Computed values

- wurtzite BN, Li interstitial (Li(i)), in the growth limit that most favours this defect: r2SCAN with HSE06 band edges defect formation energy E^f for a mid-gap Fermi level 4.80 eV
- ErPt2Si2 [#139], (101) surface plane, half a plane of Er termination above Pt: r²SCAN E_vac − E_F 3.57 eV